First-principles data

Calculations on the gas-phase dissociative ionization e⁻ + SiH(OMe) → Si(OMe) + H⁺ + 2 e⁻ with PBE0-D3(BJ)//ωB97X-D3(BJ) (remark: not checked against measurements) yield a thermochemical threshold at 0 K of 16.65 eV.
Calculations on one Ir atom on free-standing monolayer 1T-HfSe2 with two Se vacancies, one in each face and as close as they can be with rev-vdW-DF2 on r2SCAN+rVV10 geometries (remark: not checked against measurements; the empty opening is metastable; leaving the opening costs more) yield an activation energy for penetration of the sheet from the site where it lands of 1.43 eV.
Calculations on the Sc–Rh pair (neutral atoms, isolated) (lowest electronic state found, head-on collision, by centre-of-mass energy) with scalar-relativistic LDA (remark: not checked against measurements) yield a distance of closest approach r0 at E = 1000 eV of 0.585 Å and a distance of closest approach r0 at E = 3000 eV of 0.4018 Å.
With PBEsol ΔSCF on r2SCAN+rVV10 geometries, we obtain for an O atom (bonded to Ru, and to 3 Ru of the surface) of intact adsorbed RuO4 on uncovered (0001) face of ruthenium (coverage 0.99 per nm²) (remark: its lab check passed, but had no case like this; partly dissociated, with a bond stretched by over 18%; at best metastable, as a reacted form is lower) an EB(O 1s) (EF = 0, calibrated to one experimental line) of 530.74 eV.
With optB88-vdW//rev-vdW-DF2, we obtain for PH2(a) → PH(a) + H(a) on the Si-terminated (111) face of NiSi2 (remark: not checked against measurements) a ΔrE for separately adsorbed species of -0.11 eV.
With transition-state theory on HSE06-D3(BJ)//r2SCAN+rVV10, we obtain for tetrakis(dimethylamido)hafnium adsorbed on amorphous WO3 slab with a surface OH density of 4.1 per nm², modeling the native oxide on tungsten (1.46 nm² cell) (remark: not checked against measurements; one patch of a glass that a learned potential made) a molecular desorption activation energy from the local Arrhenius slope at 250 °C of 1.51 eV, a common logarithm of k_des in s⁻¹ for the molecularly adsorbed species leaving intact at 150 °C of 3.7, a common logarithm of k_des in s⁻¹ for the molecularly adsorbed species leaving intact at 250 °C of 7.1, a common logarithm of k_des in s⁻¹ for the molecularly adsorbed species leaving intact at 350 °C of 9.5 and a common logarithm of k_des in s⁻¹ for the molecularly adsorbed species leaving intact at 450 °C of 11.1.
Calculations on (cyclopentadienyl)tris(dimethylamido)hafnium adsorbed on a full inhibitor layer of iodoethane (bound by EtI → C2H5* + I*; 1.7 per nm²) on a-HfO2 with an OH site density of 6.7 sites/nm² (1.19 nm² cell, gas at 10 Pa) with transition-state theory on ωB97M-V//r2SCAN+rVV10 (remark: not checked against measurements; one patch of a glass that a learned potential made; with estimated vibrations) yield a log10 of the equilibrium fractional coverage by the intact molecule at 250 °C, ignoring reactions of -5.3.
Calculations on AlH2(N(CH3)3)(a) → AlH(N(CH3)3)(a) + H(a) on copper(111) with harmonic transition-state theory on RPBE//rev-vdW-DF2 yield a log10 k_fwd (s⁻¹) at 200 °C of 12.6, a log10 k_fwd (s⁻¹) at 300 °C of 12.7, a log10 k_fwd (s⁻¹) at 400 °C of 12.8 and a log10 of the reverse rate coefficient in s⁻¹ per surface site at 300 °C, for unit coverages of the reacting species of 11.9.